{"formula": "gas-phase protolysis Ni(tmeda)ClF + HF → Ni(tmeda)F2 + HCl", "case": "tmeda: tetramethylethylenediamine", "xc": "ωB97X-D3(BJ)", "Ni-Cl distance (reacting bond in the first reactant) [Å]": 2.21, "Ni-Cl Mayer bond order (reacting bond in the first reactant)": 0.84, "Hirshfeld charge on the Ni in the first reactant [e]": 0.32, "H-F distance (reacting bond in the second reactant) [Å]": 0.93, "H-F Mayer bond order (reacting bond in the second reactant)": 0.97}